First-principles data

non-crystalline In-Ga oxide of metal composition In:Ga = 2:1, In atom (with a share of the trapped electrons; neighbours O at 2.12, 2.25, 2.27 and 2.29 Å; nearest metal Ga at 2.75 Å; 1.97 Å from the defect) at an O vacancy holding one H (charge -1; as H on metal; the missing O was bonded to 2 In and 1 Ga; nearest metals Ga at 1.5 Å, In at 2.0 Å, In at 2.6 Å, In at 3.2 Å and Ga at 3.2 Å)
functional: DFT (r2SCAN)
remark: not checked against measurements; a learned potential made the glass; it may ionize in a larger cell; metals trap two of the electrons, and in HSE06 such forms are almost never as stable as charge +1; without the cell's charged background, about 0.2 eV higher per unit of positive charge; with the core hole its sign may differ
initial-state contribution to the In 1s binding energy shift from the average over In atoms in the defect-free film: 0.12 eV
initial-state In 1s core-level shift (CLS) from the same atom's binding energy in the pristine structure: 0.02 eV

non-crystalline In-Ga oxide of metal composition In:Ga = 1:1, In atom (with a share of the trapped electrons; neighbours O at 2.18, 2.20, 2.27 and 2.33 Å; nearest metal Ga at 2.60 Å; 2.45 Å from the defect) at interstitial H (charge -1; as a hydroxyl; nearest metals In at 2.4 Å, Ga at 2.6 Å, In at 2.8 Å, Ga at 3.1 Å and Ga at 3.3 Å)
functional: DFT (r2SCAN)
remark: not checked against measurements; a learned potential made the glass; metals trap two of the electrons, and in HSE06 such forms are almost never as stable as charge +1; without the cell's charged background, about 0.2 eV higher per unit of positive charge; with the core hole its sign may differ
initial-state contribution to the In 1s binding energy shift from the average over In atoms in the defect-free film: 0.36 eV
initial-state In 1s core-level shift (CLS) from the same atom's binding energy in the pristine structure: 0.43 eV

amorphous In-Ga-Zn-O (In:Ga:Zn = 3:2:1), In atom (bonded to 5 O and 1 H; to 6 O without the defect; 2.20 Å from the defect) at an O vacancy holding one H (charge -1; as H on metal; the missing O was bonded to 2 In, 1 Ga and 1 Zn; nearest metals Zn at 1.8 Å, Ga at 2.0 Å, In at 2.2 Å, In at 2.6 Å and In at 3.3 Å)
functional: DFT (r2SCAN)
remark: not checked against measurements; a learned potential made the glass; it may ionize in a larger cell; metals trap two of the electrons, and in HSE06 such forms are almost never as stable as charge +1; includes a lasting rearrangement of the glass; without the cell's charged background, about 0.2 eV higher per unit of positive charge; with the core hole its sign may differ
initial-state contribution to the In 1s binding energy shift from the average over In atoms in the defect-free film: 0.74 eV
initial-state In 1s core-level shift (CLS) from the same atom's binding energy in the pristine structure: 0.36 eV

amorphous In-Ga-Zn-O (In:Ga:Zn = 10:1:1), In atom (bonded to 6 O; 2.60 Å from the defect) at an O vacancy holding two H (charge +2; as one H on metal and a hydroxyl; the missing O was bonded to 2 In and 1 Ga; nearest metals Ga at 1.8 Å, In at 2.0 Å, In at 2.3 Å, In at 3.2 Å and In at 3.5 Å)
functional: DFT (r2SCAN)
remark: not checked against measurements; a learned potential made the glass; without the cell's charged background, about 0.2 eV higher per unit of positive charge; with the core hole its sign may differ
initial-state contribution to the In 1s binding energy shift from the average over In atoms in the defect-free film: -0.22 eV
initial-state In 1s core-level shift (CLS) from the same atom's binding energy in the pristine structure: 0.23 eV

non-crystalline In-Zn oxide of metal composition In:Zn = 5:1, In atom (neighbours O at 2.13, 2.17, 2.20, 2.34 and 2.42 Å; H at 1.80 Å; nearest metal In at 3.23 Å; 1.8 Å from the defect) at an O vacancy holding two H (charge 0; as two H on metals; the missing O was bonded to 3 In; nearest metals In at 2.0 Å, In at 2.3 Å, In at 2.5 Å, Zn at 2.9 Å and In at 3.4 Å)
functional: DFT (r2SCAN)
remark: not checked against measurements; a learned potential made the glass; with the core hole its sign may differ
initial-state contribution to the In 1s binding energy shift from the average over In atoms in the defect-free film: 0.32 eV
initial-state In 1s core-level shift (CLS) from the same atom's binding energy in the pristine structure: 0.37 eV

non-crystalline In-Ga oxide of metal composition In:Ga = 1:2, In atom (neighbours O at 2.06, 2.07 and 2.10 Å; H at 1.72 Å; nearest metal Ga at 2.89 Å; 1.72 Å from the defect) at interstitial H (charge -1; as H on metal; nearest metals In at 1.7 Å, In at 2.3 Å, Ga at 3.0 Å, In at 3.1 Å and Ga at 3.1 Å)
functional: DFT (r2SCAN)
remark: not checked against measurements; a learned potential made the glass; usually not the lowest form at this charge; without the cell's charged background, about 0.2 eV higher per unit of positive charge; with the core hole its sign may differ
initial-state contribution to the In 1s binding energy shift from the average over In atoms in the defect-free film: 0.33 eV
initial-state In 1s core-level shift (CLS) from the same atom's binding energy in the pristine structure: -0.13 eV

non-crystalline In-Zn oxide of metal composition In:Zn = 2:1, In atom (bonded to 5 O and 1 H; to 5 O without the defect; 2.08 Å from the defect) at interstitial H (charge -1; as H on metal; nearest metals In at 1.8 Å, In at 2.1 Å, In at 2.4 Å, Zn at 3.0 Å and Zn at 3.1 Å)
functional: DFT (r2SCAN)
remark: not checked against measurements; a learned potential made the glass; usually not the lowest form at this charge; without the cell's charged background, about 0.2 eV higher per unit of positive charge; with the core hole its sign may differ
initial-state contribution to the In 1s binding energy shift from the average over In atoms in the defect-free film: -0.21 eV
initial-state In 1s core-level shift (CLS) from the same atom's binding energy in the pristine structure: -0.17 eV

amorphous In-Ga-Zn oxide (In:Ga:Zn = 4:1:1), In atom (bonded to 4 O; to 5 O without the defect; 3.77 Å from the defect) at an O vacancy with one H 3.2 Å away (charge -1; as H on metal; the missing O was bonded to 2 In, 1 Ga and 1 Zn; the metals nearest to the vacant site are Ga at 1.5 Å, In at 1.9 Å, In at 2.1 Å, Ga at 3.7 Å and In at 3.8 Å)
functional: DFT (r2SCAN)
remark: not checked against measurements; a learned potential made the glass; it may ionize in a larger cell; metals trap two of the electrons, and in HSE06 such forms are almost never as stable as charge +1; includes a lasting rearrangement of the glass; without the cell's charged background, about 0.2 eV higher per unit of positive charge; with the core hole its sign may differ
initial-state contribution to the In 1s binding energy shift from the average over In atoms in the defect-free film: 0.05 eV
initial-state In 1s core-level shift (CLS) from the same atom's binding energy in the pristine structure: -0.35 eV